{"formula": "zinc-blende CdTe", "sg": "F-43m", "case": "F on Te's site next to a vacancy of Cd, charge +1, Cs symmetry", "xc": "PBEsol at r2SCAN's lattice", "remark": "the structure may be metastable in r2SCAN", "mean distance from F to 2 Cd neighbours (for the defect's F, 64-site cell, one k-point) [Å]": 2.196}